First-principles data

Task: estimate the r2SCAN result for ordered Ge0.75Si0.25O2 in #154.
Answer: G 31 GPa and Young modulus 75 GPa

Q: What does r2SCAN give for Ni2GaO4 in #227?
A: The G is 53 GPa and the Young modulus is 148 GPa.

Task: estimate the r²SCAN+rVV10 result for Sc4HO2 in #111.
Answer: G 38 GPa and Young modulus 101 GPa

Task: estimate the r2SCAN result for VMo2Tc in #225.
Answer: G 120 GPa and Young modulus 312 GPa

Task: estimate the r²SCAN+rVV10 result for Ag2ZnSnS4 in #82.
Answer: G 15 GPa and Young modulus 42 GPa

Q: What does PBEsol give for HfPd2Ag3 in P4/mmm?
A: The G is 35 GPa and the Young modulus is 96 GPa.

Task: estimate the r2SCAN result for MgSiAs2 in #92.
Answer: G 22 GPa and Young modulus 58 GPa

Task: estimate the r²SCAN+rVV10 result for Na3VOS3 in R3m.
Answer: G 10 GPa and Young modulus 27 GPa